Calculated properties

InP (F-43m) with Si on 1.56% of the In sites (3.1×10²⁰ cm⁻³), periodic array of neutral dopants, at the undoped r2SCAN+rVV10 lattice, no spin-orbit coupling
functional: DFT-r2SCAN
remark: the same calculation in HSE06 missed its lab check; the sampled k-points may miss some valleys
optical (conductivity) effective mass of electrons: 0.260 m0
intraband plasma frequency: 1.27 eV

tetragonal-phase (P4mm) PbTiO₃(001) with SrO-terminated SrRuO₃(001) top and bottom contacts shorted together, 17 cation planes thick, ending in TiO2, cubic perovskite SrRuO3 strained to fit the film, abrupt single-domain model, with Zr in place of all the outermost cations at its top interface, polarized away from the top interface
functional: LDA on r2SCAN+rVV10 geometries
remark: not checked against measurements; sensitive to spin; carriers spilled into the film in r2SCAN+rVV10, so barriers and fields reflect a pinned band edge, not the interface
electric field across the film thickness (negative when opposing the polarisation): -3.1 MV/cm

atomic O adsorbed on fluorinated anatase TiO2(001), with 4.7 terminal F per nm², 0.78/nm² coverage
functional: rev-vdW-DF2//r2SCAN+rVV10
remark: not checked against measurements; the real surface's reconstruction is left out
adsorption energy (negative if bound): -2.32 eV
binding energy relative to ½ O₂ (negative = more stable than ½ O₂): 0.76 eV

HfNiP (hafnium nickel phosphide) (Pnma), relaxed using the r2SCAN functional, b the shortest axis and c the longest
functional: LAK + Boltzmann transport with a constant relaxation time
remark: the same calculation in r2SCAN missed its lab check on Hall coefficients for a constant mean free path; a component's sign depends on the scattering that is assumed
normal Hall coefficient at 295 K (low field along a, negative for n-type conduction): 3.03 ×10⁻¹⁰ m³/C
ordinary RH at 295 K (H ∥ b, low-field limit, negative if electron-like): -0.061 ×10⁻¹⁰ m³/C
low-field ordinary RH (295 K, H ∥ c): 5.76 ×10⁻¹⁰ m³/C
directional mean of the ordinary Hall coefficient for ωcτ ≪ 1 at 295 K (RH < 0 for electrons): 2.91 ×10⁻¹⁰ m³/C

wurtzite GaN with Sr on 25% of the cation sites and Zr on 25% of the cation sites, stress-free, one quasi-random Ga24Sr12Zr12N48 cell
functional: DFT-PBEsol
remark: not checked against measurements
piezoelectric coupling coefficient kt^2: 12.7 %

gas-phase reaction Bi(NEtMe)3 → BiH(NEtMe)2 + MeN=CHMe
functional: PBE0-D3(BJ)
remark: not checked against measurements
ΔH_rxn at 298 K: 84.6 kJ mol⁻¹
reaction entropy at a temperature of 298 K and a pressure of 1 bar: 189 J/(mol K)

first transition state in the aqueous cleavage of the Si-Si bond of Si(OH)F-Si on an edge of a ten-atom cage cut from silicon and capped with H, as on a (100) face (a cluster model of silicon) by F⁻, 3 further explicit waters, etchant at 1 mol/L, associative path; at this point: Si-F forms
functional: ωB97M-V/SMD//B3LYP-D4
Si-Si Wiberg bond order (bond to the leaving group): 0.91
central Si atomic charge (IAO): 1.18 e
partial charge on the leaving silicon from intrinsic atomic orbital analysis: -0.02 e
Wiberg bond index (WBI) for the incipient Si–F bond: 0.15

H-passivated Si(001)-2×1, band of the bend of SiH bonded to Ge and two Si (2 modes per cell) at the reacting site after the step H* + H* → H2(g) (with one atom from each of two neighbouring top atoms that aren't dimerised (SiH-H and GeH-H); each site atom also has an outer H), 2.4 nm² per periodic cell
functional: DFT-PBEsol
remark: not checked against measurements; the product may have lower forms; rough, from few k-points
in-plane infrared intensity Ix + Iy per cell: 770 km/mol

zinc-doped Hf₀.₅Zr₀.₅O₂ in the polar Pca2_1 phase, Zn on 9.38% of cation sites with compensating V_O on 4.69% of O sites, zero stress, single Zr₁₅Hf₁₄Zn₃O₆₁ SQS, single domain, axis 1 ∥ long axis, axis 3 ∥ P (fluorite reference)
functional: r2SCAN+rVV10
remark: linear only in small strains
e33^clamped-ion: 0.53 C m⁻²
piezoelectric tensor component e33, internal-displacement contribution: -1.27 C m⁻²
unrelaxed-ion elastic constant C33: 424 GPa

CoSi (cobalt silicide) (P2₁3), In_Co
functional: DFT-r2SCAN
remark: not checked against measurements; may not be converged with the cell's size
formation energy relative to the most stable In site in the extreme Co-rich limit, where a native defect has zero formation energy: 3.76 eV
formation energy relative to the most stable In site in the extreme Si-rich limit, where a native defect has zero formation energy: 0.40 eV
E_f − E_f,min for In sites at mid-range chemical potentials: 2.08 eV

GaN (gallium nitride) (P6₃mc), ordered alloy formed by replacing 1 out of every 2 Ga atoms with In, wurtzite, charge-neutral GaInN₂ supercell, space group P3m1, In occupying entire (0001) planes, uniaxial tension along [0001], other stress components relaxed
functional: HSE06 on r2SCAN geometries
remark: on a coarse k-mesh that may miss the band edges
energy gap Eg at the strain where the r2SCAN stress is largest (top of the filled states to bottom of the empty states, vanishing if the solute adds free electrons or holes): 0.00 eV

gaseous H3PO3, name: phosphonic acid
functional: ωB97M-V//ωB97X-D3(BJ)
remark: not checked against measurements
adiabatic ionisation potential (AIP): 10.62 eV

diffusion of the Al vacancy along the coincidence interface of RhAl(110) with O-terminated α-quartz SiO2(0001), 10:6 heterointerface supercell, azimuthal angle 0°, misfit strain of 0.9% and -1.1% accommodated in SiO₂
functional: DFT-PBEsol
remark: the same calculation in r2SCAN missed its lab check; an idealized interface; metastable, as the host can rebuild around the defect
E_seg relative to the same defect in bulk RhAl (negative = bound): 1.14 eV

nitrogen-on-oxygen substitutional defect in amorphous indium-gallium-zinc oxide (In:Ga:Zn molar ratio of 2:1:3)
functional: HISS
remark: a learned potential made the glass; not checked against measurements, and a related check on crystals missed; a single hole may be bound too weakly
standard deviation over sites of the effective correlation energy U: 0.38 eV

SiH₃-covered Ni-terminated δ-Ni₂Si(100), indexed with b < a < c, slab cell with a surface area of 1.05 nm²
functional: rev-vdW-DF2
remark: not checked against measurements; at best metastable in rev-vdW-DF2
average formation energy per adsorbed species at 6.7 per square nanometre, relative to SiH₄ and H₂ in the gas phase: -0.92 eV

F in place of O at the 180° domain wall on (010) in polar orthorhombic (Pca21) HfO2, with the tetragonal pattern reversed and the polar layers in register, which is locally Pbca, charge +1, defect at (0.25, 0.25, 0.25) of the non-polar parent's cell, 4-fold O site, one defect per 53 Å² of wall, wall moving with oxygen crossing the cation plane
functional: PBEsol on r2SCAN+rVV10 geometries
remark: not checked against measurements; uncorrected for its images' field, which can attract the wall
activation energy of the single wall step that crosses the defect, taken in the easier direction: 0.894 eV
activation energy for the domain wall to step through the defect (harder direction): 0.921 eV
maximum cumulative energy rise as the domain wall passes the defect, easier direction: 0.935 eV
overall barrier to wall passage through the defect, higher-barrier direction: 0.935 eV

NH₂⁻ + Sb DEA channel of gaseous Sb(NH₂)
functional: r2SCAN-D4//ωB97X-D3(BJ)
remark: not checked against measurements; a ground state's spin is unsure
thermodynamic energy threshold E_thr at 0 K: 1.77 eV

beta-Si₃N₄ (P6₃/m), C_N–Vac_N center, charge -1, spin 1/2, on the N site with 3 Si at a mean 1.73 Å and the N site with 3 Si at a mean 1.74 Å, about Cs symmetry, nucleus: N with 3 Si at 1.72 to 1.77 Å, 4.22 Å from the atom with the most spin, mean of 2 alike
functional: PBEsol on HSE06 geometries
¹⁴N Fermi contact hyperfine constant: 7.74 MHz
axial part b of the ¹⁴N hyperfine interaction (A∥ = a_iso + 2b): 1.15 MHz
¹⁴N quadrupole coupling constant e²qQ/h: -2.18 MHz
Voronoi atomic spin population ρ: 0.025 electrons

intermetallic RuAl (Pm-3m), self-supporting film (orientation (110), thickness 2.95 nm), slab of 14 atomic layers, ordered H adlayer (7.9 atoms/nm²) on the top surface, 300 K, transport along [001], projected onto atomic spheres
functional: DFT-r2SCAN
remark: a slightly lower magnetic state may exist
fraction of the ballistic conductance carried by the adsorbed H atoms: 0.1 %
proportion of the total ballistic conductance G_bal on the Al and Ru atoms of plane 1 from the top: 5.6 %
proportion of the total ballistic conductance G_bal on the Al and Ru atoms of plane 2 from the top: 5.9 %
proportion of the total ballistic conductance G_bal on the Al and Ru atoms of plane 3 from the top: 7.2 %
proportion of the total ballistic conductance G_bal on the Al and Ru atoms of plane 4 from the top: 7.2 %
proportion of the total ballistic conductance G_bal on the Al and Ru atoms of plane 5 from the top: 7.5 %

a free-standing (101) film of 5 cation layers cut from tetragonal (P42/nmc) Hf0.5Zr0.5O2, indexed on a 3.6 × 3.6 × 5.2 Å cell, Hf and Zr in alternate planes, with 6 H2O taken up on each face per 45 Å² cell
functional: r2SCAN on r2SCAN+rVV10 geometries
remark: not checked against measurements
E − E_ref (ref.: bulk monoclinic P21/c with isolated H₂O at 0 K): -116.7 meV per cation
ΔE_bulk of the parent phase relative to the m-phase (P21/c): 114.1 meV per cation

Pt_Si in TiSi₂(111) (C54 phase, Si termination, depth 4.4 Å), a < b < c setting
functional: rev-vdW-DF2
remark: this method missed its lab check on pure metals; the clean surface is partly reconstructed
substitutional energy of Pt at the Si site (μ_Pt and μ_Si from the pure solids): 0.32 eV

*SiFI₂ → *SiFI + *I on NbSi₂(10-12) (Si-terminated)
functional: rev-vdW-DF2
remark: the saddle has no imaginary mode on a rigid slab; the barrier may be too low, as DFT didn't follow the whole path
breaking Si-I bond distance at the TS: 3.12 Å
transition-state net Bader charge of the adsorbate: -0.76 e
zero-point energy correction to the forward activation energy: -0.01 eV

O2 adsorbed on Ru(0001) precovered with 1.3 dmpd per nm², 1.59 nm² cell, dmpd: 2,4-dimethylpentadienyl
functional: rev-vdW-DF2
remark: an adsorbed state may be short-lived; only a state on top of the layer, and a chemisorbed one may have been missed
total net Bader charge summed over the adsorbate atoms: -0.22 e
work function shift upon adsorption: 0.40 eV
highest adsorbate normal-mode frequency (harmonic approximation): 1342 1/cm

SiHN(CH₃)₂ adsorbate on NiSi₂(111), Si-terminated
functional: rev-vdW-DF2
total net Bader charge summed over the adsorbate atoms: -0.10 e
adsorbate-induced work function change, one adsorbate per 1.15 nm²: -0.87 eV
highest adsorbate normal-mode frequency (harmonic approximation): 3018 1/cm

gaseous HfMe(OMe)⁺, doublet, cation of: methoxo(methyl)hafnium
functional: ωB97X-D3(BJ)
Hirshfeld atomic charge of Hf: 1.07 e
net Hirshfeld charge on the Me ligand: -0.06 e
total Hirshfeld charge of the OCH₃ ligand: -0.01 e
spin population (Hirshfeld) of the hafnium atom: 0.96
Hirshfeld spin population on the methyl ligand: 0.03
sum of Hirshfeld atomic spin populations over the methoxo ligand: 0.01

bare (110) face of tungsten, reaction Hf(NMe2)4 → C8H23HfN4* + H* (by C-H scission; Hf(NMe2)4 = tetrakis(dimethylamido)hafnium) at a full inhibitor layer of 2,2,6,6-tetramethyl-3,5-heptanedione (enol) (bound by Hthd → C11H19O2* + ½ H2; 1.3 per nm²), in-plane cell area 1.48 nm²
functional: r2SCAN+rVV10
remark: not checked against measurements
TS energy relative to separated reactants: 0.21 eV
reaction barrier from the adsorbed state: 1.14 eV
change in transition-state energy on inhibition, inhibited minus uninhibited, most favourable site on each surface: 3.83 eV

InAs (F-43m) with Zn on 3.12% of the In sites (5.6×10²⁰ cm⁻³), periodic array of neutral dopants, at the undoped r2SCAN+rVV10 lattice, no spin-orbit coupling
functional: LAK on r2SCAN geometries
remark: the same calculation in HSE06 missed its lab check
calculated doping-induced change in the separation of the host-like conduction and valence band edges: -0.007 eV

SiOCH, modeled as methylated amorphous SiO₂ with 2.8 Si-CH₃ and 1.4 OH per nm², reaction Ru(chd)(CO)3 → Ru(chd)(CO)2* + CO (Ru(chd)(CO)3 = tricarbonyl(1,3-cyclohexadiene)ruthenium) at a full inhibitor layer of acetic acid (bound by AcOH + OH* → C2H3O2* + H2O; 0.7 per nm²), lateral cell area 1.45 nm², under 10 Pa of gas
functional: transition-state theory on optB88-vdW//r2SCAN+rVV10
remark: not checked against measurements; an unconfirmed saddle; one patch of a glass that a learned potential made; the slab may have a lower form; with estimated vibrations
Arrhenius activation energy at 250 °C, relative to the adsorbed state: 1.44 eV
decadic logarithm of the rate coefficient in s⁻¹ for reaction out of the adsorbed state at 250 °C: -0.1
log10(k_rev/s⁻¹) at 250 °C: 11.2
log10 of the reaction probability per surface collision at 250 °C: -11.9

RhF₆_ad → RhF₅_ad + F_ad on RhSi(011) (MnP-type, Si-terminated, axes b < a < c)
functional: optB88-vdW//rev-vdW-DF2
remark: the same calculation in rev-vdW-DF2 missed its lab check; it probably has a faster way to split
activation energy (Ea) relative to the adsorbed reactant state: 0.18 eV
TS energy vs. gas-phase reactant: -6.41 eV

elementary step TiF₄* + AlI₂* → AlFI₂* + TiF₃* on Al-terminated Al₃Ti(110)
functional: rev-vdW-DF2
remark: this method puts whole depositions too far uphill
reaction energy with each species adsorbed separately: 0.50 eV

Ga-Zn-O in the amorphous phase (Ga:Zn at. ratio 1:1), O atom (bonded to 2 Ga and 1 Zn; 2.57 Å from the defect) at an O vacancy holding one H (charge -1; as H on metal; the missing O was bonded to 2 Ga and 2 Zn; nearest metals Ga at 1.3 Å, Zn at 1.8 Å, Zn at 2.1 Å, Zn at 3.2 Å and Zn at 3.4 Å)
functional: DFT-r2SCAN
remark: not checked against measurements; a learned potential made the glass; metals trap two of the electrons, and in HSE06 such forms are almost never as stable as charge +1; without the cell's charged background, about 0.2 eV higher per unit of positive charge; with the core hole its sign may differ
O 1s binding energy shift without final-state effects, relative to the O average in the defect-free film: -0.36 eV
defect-induced initial-state shift in the O 1s binding energy of the same atom: -0.08 eV

cubic BAs (F-43m), Vac_As, most stable geometry for each charge state
functional: DD-r2SCAN
remark: the same atoms are lower as another defect; the spin is unsure; not checked against measurements
V_rel (q = -1, EF = VBM): -2.3 Å^3
relaxation volume in charge state -1 with the Fermi level at the conduction band minimum: -1.2 Å^3
biaxial strain coefficient of the defect formation energy ((001) plane, tensile positive), lowest value over all orientations, charge state -1, Fermi energy at the valence-band edge: -11 meV/%
maximum dE_f/dε over defect orientations for biaxial tensile strain in the (001) plane, q = -1, EF at the VBM: 53 meV/%
dE_f/dε for uniaxial stress ∥ [110] (ε > 0 in tension, q = -1, EF = E_VBM, min. over orientations): -5 meV/%
upper limit over orientations of the formation energy vs. tensile strain slope, uniaxial stress along [110], charge -1, Fermi energy at the valence band edge: 26 meV/%